Calculated properties

isotropic Eliashberg theory in PBEsol run on Zr2AgH2 [I4/mmm] finished: isotropic Migdal–Eliashberg critical temperature = 2.9 K